crystal & method & remark & transition-state Si–Cl bond length for the bond being broken [angstrom] & TS imaginary mode frequency with a frozen slab (absolute value) [1/cm] & net Bader charge of the adsorbate at the transition state [e] & ZPE correction to the forward barrier [eV] \\
\hline
cyclo[CH(SiCl$_{3}$)CHCHCHCH]* + * → cyclo[CH(SiCl$_{2}$)CHCHCHCH]* + Cl* on Ti$_{5}$Si$_{3}$(0001) (Si/Ti-terminated) & rev-vdW-DF2 & the program warned about an electronic state & 2.33 & 75 & -1.29 & -0.05 \\